Calculated properties

Within r2SCAN on HSE06 geometries, the complex formed by La incorporated on the Hf sublattice and a H interstitial in o-HfO2 (Pca21) (charge +1, spin 1/2, about C1 symmetry, nucleus: Hf with 7 O at 2.02 to 2.26 Å, 4.02 Å from the atom with the most spin) (remark: a lower, rearranged state exists; the electron may be partly the host's own) is found to have a net unpaired spin inside the atomic Voronoi polyhedron of 0.006 electrons.